r2SCAN+rVV10 run on Si2Cl6 on free-standing monolayer MoS2 with 1/16 of the top-layer S atoms removed, coverage 0.72 per nm², intact finished: shortest non-bonded adsorbate Cl to surface S distance = 3.49 Å, largest Δd(Si-Si) on adsorption = 0.015 Å, largest change in Si-Cl bond length on adsorption = 0.004 Å
r2SCAN+rVV10 run on adsorbed SiCl4 on an unsupported WS2 monolayer, coverage 0.72 per nm², intact finished: shortest non-bonded adsorbate Cl to surface S distance = 3.67 Å, largest change in Si-Cl bond length on adsorption = 0.002 Å